Computed values

Task: estimate the optB88-vdW//rev-vdW-DF2 result for the reaction CH3CH2OH* → CH3CH2O* + H* on Ru(0001) precovered with 1.9 chd per nm² (1.59 nm² cell, chd: 1,3-cyclohexadiene) (remark: the same calculation in rev-vdW-DF2 missed its lab check on clean surfaces' barriers; any barrier to entering the layer is left out).
Answer: apparent activation energy relative to the gas-phase reactant -0.23 eV

Q: What does optB88-vdW//rev-vdW-DF2 give for the reaction MoHCp(CO)3* → MoHCp(CO)2* + CO* on Mo(110) precovered with 1.7 (Cp) per nm² (1.75 nm² cell) (remark: the same calculation in rev-vdW-DF2 missed its lab check on clean surfaces' barriers; an earlier saddle may be higher)?
A: The apparent activation energy relative to the gas-phase reactant is -5.30 eV.